Computed values

## Th2NAsO in P3m1, no. 156, (0001) in-plane biaxial strain of +1.5%
GGA-PBEsol results
remark: doubtful
static dielectric constant: 27

## BaN6 in Fddd, no. 70
GGA-PBEsol results
static dielectric constant: 7
experimental value: BaN6 (P21/m): static permittivity = 7.7

## BaSrB2O5 in P1
r²SCAN results
static dielectric constant: 8

## CaCdNH in P63mc, no. 186
PBEsol+D3(BJ)-ATM results
static dielectric constant: 12

## K2PF5 in I4mm
GGA-PBEsol results
static dielectric constant: 8

## Zn3SSe2 in Cc, no. 9
GGA-PBEsol results
static dielectric constant: 10

## CaBiO3 in R3, no. 146
r2SCAN+D3(BJ)-ATM results
static dielectric constant: 18

## Y2ZnGeO6 in R3, no. 146
GGA-PBEsol results
static dielectric constant: 18

## YIn2AlN4 in Pm
GGA-PBEsol results
remark: doubtful
static dielectric constant: 13

## Zn3InAlSeS5 in R3
r²SCAN results
static dielectric constant: 9

## Ba2ScTaO6 in P4/mmm, no. 123
GGA-PBEsol results
static dielectric constant: 72

## MgZn4S4Te in P1, no. 1
r²SCAN results
static dielectric constant: 9

## Li2GaAlO4 in I-4, no. 82
GGA-PBEsol results
static dielectric constant: 6

## YNbO4 in Cmc21, no. 36, fixed LaNbO4 cell
r²SCAN results
static dielectric constant: 115

## LiTiIrSi in F-43m, no. 216
r2SCAN+D3(BJ)-ATM results
static dielectric constant: 28

## NaMg2Cd2P3 in R-3m, no. 166
GGA-PBEsol results
remark: doubtful
static dielectric constant: 21